DFT results

When gaseous Rh(CH3O)Cl2 is calculated with r2SCAN-D4//ωB97X-D3(BJ), the E(triplet) − E(singlet) is -1.5 kJ mol⁻¹.
We ran DFT-HSE06 on a chromium interstitial (Cr_i) in α-gallium nitride (remark: a lower state may be missing; this method missed its lab check on levels) and found that its emission linewidth at 300 K for electron capture by the +3 charge state is 0.59 eV.
We ran DFT-HSE06 on Pt on S's site in free-standing monolayer 1T-PtS2 (remark: depends on the cell's size; a hybrid suits the metal reservoir poorly; not checked against measurements) and found that its formation energy when neutral (from fcc Pt and α-S) is 1.78 eV, its formation energy in charge state 0 with the chemical potentials at the Pt-rich limit is 1.06 eV and its formation energy in charge state 0 with the chemical potentials at the S-rich limit is 3.21 eV.
We ran DFT-r2SCAN on an O atom (bonded to 1 In and 2 Ga; 3.06 Å from the defect) at an O vacancy holding two H (charge +2; as one H on metal and a hydroxyl; the missing O was bonded to 2 In, 1 Ga and 1 Zn; nearest metals Ga at 1.9 Å, Zn at 2.4 Å, In at 2.7 Å, In at 3.0 Å and In at 3.7 Å) in amorphous In-Ga-Zn-O (In:Ga:Zn = 3:2:1) (remark: not checked against measurements; a learned potential made the glass; without the cell's charged background, about 0.2 eV higher per unit of positive charge; with the core hole its sign may differ) and found that its initial-state contribution to the O 1s binding energy shift from the average over O atoms in the defect-free film is 0.34 eV and its initial-state O 1s core-level shift (CLS) from the same atom's binding energy in the pristine structure is 0.28 eV.
We ran ωB97X-D3(BJ) on gaseous Sn(OAc)2⁻ (doublet, rearranged, anion of: bis(acetato)tin) and found that its Hirshfeld charge of the tin atom is 0.06 e and its Hirshfeld ρ_s(Sn) is 0.88.
We ran r2SCAN with semicore states on an O atom (bonded to 2 In and 2 Zn at 1.97 to 2.12 Å) in amorphous In-Ga-Zn-O (In:Ga:Zn = 5:1:6) (defect-free, melt-quenched sample 3) (remark: such values missed their lab check; a learned potential made the glass) and found that its electric quadrupole coupling constant C_Q of the O-17 nucleus is -2.97 MHz.
We ran HISS on a gallium vacancy defect (v_Ga) in monoclinic gallium oxide (4-fold O-coordinated Ga site, mean distance 1.84 Å, total magnetic moment 1 μB for q = -2 and 0 μB for q = -3, metastable configuration for q = -3) (remark: one charge is never the lowest (negative U); an unsure charge correction; such values missed their lab check) and found that its E_em^vert (e⁻ capture, initial q = -2) is 0.91 eV and its vertical optical transition energy for electron ionization at q = -3 is 3.74 eV.
When gaseous BiMe2 (name: dimethylbismuth) is calculated with ωB97M-V//ωB97X-D3(BJ), the Bi 6p AO contribution to the ionized MO (vertical ionization) is 95 %, the H 1s AO contribution to the ionized MO (vertical ionization) is 4 % and the RMS radius of the orbital vacated by vertical ionization is 1.8 Å.
When a tetragonal BaTiO3(001) film (space group P4mm) between two short-circuited RuO2-terminated SrRuO3(001) electrodes (17 cation planes thick, ending in BaO, cubic perovskite SrRuO3 strained to fit the film, abrupt single-domain model, planes counted from the interface that the polarization points away from) is calculated with r2SCAN+rVV10 (remark: not checked against measurements), the mean Bader charge per cation in cation plane 1 is 1.57 e, the mean Bader charge per cation in cation plane 2 is 2.29 e, the mean Bader charge per cation in cation plane 3 is 1.56 e, the mean Bader charge per cation in cation plane 4 is 2.30 e, the mean Bader charge per cation in cation plane 5 is 1.56 e and the mean Bader charge per cation in cation plane 6 is 2.30 e.
We ran ωB97X-D3(BJ) on gaseous ZnCl2(OH2)⁺ (doublet, cation of: aquadichlorozinc) and found that its Hirshfeld charge of the zinc atom is 0.66 e, its Hirshfeld charge per Cl atom is -0.01 e, its Hirshfeld charge on the aqua ligand is 0.35 e, its Hirshfeld ρ_s(Zn) is 0.01, its unpaired spin population on each chlorine from Hirshfeld analysis is 0.49 and its Hirshfeld spin population on the aqua ligand is 0.0.
We ran transition-state theory with Eckart tunneling on PBE0-D3(BJ)//ωB97X-D3(BJ) on the gas-phase ligand exchange Pt(CH3)2(cod) + AlCl3 → Pt(CH3)(cod)Cl + Al(CH3)Cl2 (cod: 1,5-cyclooctadiene) (remark: not checked against measurements; part of the path wasn't followed, so the barrier may be higher; overstated, as the saddle lies below the reactants) and found that its log₁₀ of the second-order rate constant (cm³ molecule⁻¹ s⁻¹) in the infinite-pressure limit at 100 °C is -10.4, its log₁₀ of the second-order rate constant (cm³ molecule⁻¹ s⁻¹) in the infinite-pressure limit at 200 °C is -10.1, its log₁₀ of the second-order rate constant (cm³ molecule⁻¹ s⁻¹) in the infinite-pressure limit at 300 °C is -10.3 and its log₁₀ of the second-order rate constant (cm³ molecule⁻¹ s⁻¹) in the infinite-pressure limit at 400 °C is -11.0.
We ran PBE0-D3(BJ)/SMD//B3LYP-D4 on the aqueous cleavage of the Si-O bond of Si(OH)2-O in the ring Si(OH)2O(SiH2O)2 (a cluster model of strained SiO2) by H3PO4 (3 further explicit waters, etchant at 1 mol/L, associative path) (remark: this method missed its lab check; the change with temperature is unreliable) and found that its log10 of the Eyring rate constant per bond (s⁻¹) at 80 °C and 1 M etchant is 0.8 and its log10 of the Eyring rate constant per bond (s⁻¹) at 160 °C and 1 M etchant is 0.9.